Calculated properties

OFR2 predicts that tetragonal AlGa₂PAs₂ (space group I-4m2) has a computed smallest direct gap of 1.561 eV.

DD-r2SCANH predicts that tetragonal V₂InLuO₈ (space group I-4) has a computed band gap of 4.16 eV.